{"compound": "GaN (wurtzite), Ca content 12.5% and Zr content 12.5% of cation sites", "system": "0 GPa, Ga36Ca6Zr6N48 quasirandom supercell, single configuration", "method": "r2SCAN+rVV10", "remark": "not checked against measurements", "a-axis lattice parameter [Å]": 3.316, "lattice parameter c [Å]": 5.248}
{"compound": "Si on Ti's site in a stack of orthorhombic Hf0.5Zr0.5O2 between TiN(111) electrodes with 5.6 more O per nm²", "system": "in the electrode's outer plane at interface 1, at a site bonded to 3 N + 3 O, 6.3×10¹³ per cm²", "method": "LAK", "remark": "one site in one model; the oxide holds a little charge at the Fermi level; only its sign was checked against measurements", "shift in electron barrier height (positive if the EWF increases) [eV]": -0.04}
{"compound": "a-In-Zn-O (cation ratio In:Zn = 1:1)", "system": "H atom (neighbours In at 1.87 Å (which has 4 O), In at 2.08 Å (5 O), In at 2.43 Å (5 O); nearest O at 2.54 and 2.55 Å) at an O vacancy holding one H (charge +1; as H on metal; the missing O was bonded to 4 In; nearest metals In at 2.1 Å, In at 2.2 Å, In at 2.2 Å, In at 2.4 Å and Zn at 3.5 Å)", "method": "r²SCAN", "remark": "such values missed their lab check, which had only other elements; a learned potential made the glass", "²H quadrupole coupling constant C_Q [MHz]": 0.038, "asymmetry η_Q of the quadrupole coupling tensor": 0.14}
{"compound": "fcc rhodium metal", "system": "point defect In_Rh", "method": "GGA-PBEsol", "remark": "this method missed its lab check", "relaxation volume [Å3]": 5.2, "slope of the defect formation energy versus biaxial strain in the (111) plane (tensile positive) [meV/%]": -143, "dE_f/dε (uniaxial stress ∥ [100], tensile ε > 0) [meV/%]": -38}
{"compound": "boron-doped germanium (Fd-3m) with a substitutional dopant concentration of 6.8×10²⁰ cm⁻³ (1.56 at.%)", "system": "periodic arrangement of neutral dopant atoms, undoped bulk r2SCAN cell dimensions, without spin-orbit coupling, E_CBM evaluated at L", "method": "LAK on r2SCAN geometries", "remark": "the same calculation in HSE06 missed its lab check", "increase in the optical absorption threshold energy [eV]": 0.550, "hole conductivity effective mass [m0]": 0.300, "bare free-carrier plasmon energy [eV]": 1.77}
{"compound": "o-Hf0.5Zr0.5O2(100)/a-SiO2 heterostructure", "system": "Zr atom (bonded to 6 O at 1.99 to 2.20 Å; 2.4 Å from the defect's centre; 3.8 Å into the orthorhombic Hf0.5Zr0.5O2 from the interface) at an O vacancy (charge +2; 3.0 Å into the orthorhombic Hf0.5Zr0.5O2 from the interface) in a stack", "method": "HSE", "remark": "one small model of the interface; the alloy is an ordered stand-in", "q_IAO(Zr) in the ground state [e]": 1.59}
{"compound": "hydroxylated monoclinic ZrO2(-111) with 4.5 bridging OH nm⁻²", "system": "reaction O-H* + Ru(tmm)(CO)3 → O-Ru(CO)3(tmm·H)* (Ru(tmm)(CO)3 = tricarbonyl(trimethylenemethane)ruthenium) at a full inhibitor layer of (dimethylamino)trimethylsilane (bound by SiMe3(NMe2) + H* → SiC3H9* + C2H7N; 3.0 per nm²), less one molecule per cell,, 1.33 nm² periodic slab, gas held at 10 Pa", "method": "transition-state theory on HSE06-D3(BJ)//r2SCAN+rVV10", "remark": "not checked against measurements; with estimated vibrations", "Arrhenius E_a of the reaction from the adsorbed state at 250 °C [eV]": 1.35, "log10 of the rate constant from the adsorbed state in s⁻¹ at 250 °C": 0.1, "base-10 logarithm of the reverse rate coefficient in s⁻¹ at 250 °C": 8.2, "base-10 logarithm of the per-site forward rate in s⁻¹ at 250 °C, assuming no reverse reaction": -5.0}
{"compound": "peroxy linkage formed by self-trapped holes (charge state +2) in an amorphous oxide of Ga and Zn in the atomic ratio 2:1", "system": "on atoms at most a few Å from an O site at the VB maximum, starting Zn–O bond distances 1.81/1.84/1.91 Å", "method": "r²SCAN", "remark": "a learned potential made the glass; not checked against measurements, and a related check on crystals missed; one site in one model; the holes would rather be in the valence band", "E_c − ε(2+/0) [eV]": 1.99, "ε(2+/0) − E_v [eV]": -0.44}